According to DD-r2SCAN, the complex formed by Mg on the Zn site and a Zn-site vacancy in InGaZnO4 (IGZO) (P2/m) (with its cations ordered, net spin 1 μB at charge +1 and 0 μB at charge 0) (remark: one charge is never the lowest (negative U)) has an ε(0/1+) − Ev of 1.86 eV and an Ec − ε(0/1+) of 2.22 eV.

According to r2SCAN with HSE06 band edges, Er on the B site in c-boron arsenide (remark: not converged with the cell's size; 4f levels left out) has an ε(1+/2+) − Ev of 0.32 eV, an Ec − ε(1+/2+) of 1.51 eV, an ε(0/1+) − Ev of 0.57 eV and an Ec − ε(0/1+) of 1.26 eV.

According to DD-RSH-CAM, Mg on the Sn site in Zn2SnO4 (zinc orthostannate) (P4122) (remark: the host's gap may be too wide) has an ε(2-/0) − Ev of 2.73 eV and an Ec − ε(2-/0) of 2.05 eV.

According to HSE06, interstitial O in hexagonal lanthanum oxide (net spin 1 μB at charge -1 and 0 μB at charge -2) (remark: one charge is never the lowest (negative U)) has an ε(2-/1-) − Ev of 1.58 eV and an Ec − ε(2-/1-) of 3.66 eV.

At the HSE06 level, Cr on Si's site in Si2N2O (Cmc21) (net spin 3 μB at charge -1 and 4 μB at charge -2) shows an ε(2-/1-) − Ev of 5.07 eV and an Ec − ε(2-/1-) of 1.53 eV.

At the DD-r2SCAN level, the complex formed by S on the C site and interstitial C in 4H-silicon carbide (P63mc) (on the hexagonal site of C, net spin 0 μB at charge 0 and 1 μB at charge -1) (remark: it has rearranged away from the named sites) shows an ε(1-/0) − Ev of 3.11 eV and an Ec − ε(1-/0) of 0.39 eV.

At the DD-RSH-CAM level, Ca on the Al site in ordered In0.5Al0.5P (P-4m2) (remark: this method missed its lab check) shows an ε(1-/0) − Ev of 0.25 eV and an Ec − ε(1-/0) of 2.13 eV.

At the r2SCAN level, interstitial Ga in zinc-blende GaP (F-43m) (net spin 1 μB at charge +2 and 0 μB at charge +1, in a metastable form at charge +1) (remark: this method missed its lab check) shows an ε(1+/2+) − Ev of 0.34 eV and an Ec − ε(1+/2+) of 1.51 eV.

According to r2SCAN with HSE06 band edges, Li on the Y site in Al3 N4 Y1 (Cm) (an ordered alloy) (remark: the host's gap may be too narrow; not converged with the cell's size) has an ε(2-/1-) − Ev of 2.12 eV and an Ec − ε(2-/1-) of 1.59 eV.

At the DD-r2SCAN level, Fe on the Al site in AlAs (aluminum arsenide) (in its lowest form at each charge) (remark: not checked against measurements) shows an ε(1-/0) − Ev of 1.11 eV, a pressure coefficient of the (0/-1) transition level relative to the valence band maximum of 13 meV/GPa and a pressure coefficient of EC − ε(0/-1) of -31 meV/GPa.

According to HSE06, La on C's site in Si2CN4 (Aea2) (remark: less sure for a partly filled d or f shell; the carriers may be the host's own; a charge may not be stable; the host's gap may be too narrow; not checked against measurements) has an ε(2-/1-) − Ev of 4.62 eV and an Ec − ε(2-/1-) of 1.17 eV.

At the rev-vdW-DF2 level, a vacancy of Pd in free-standing monolayer PdS2 (pentagonal) (remark: such values missed their lab check) shows an ε(0/1+) − Ev of -0.39 eV.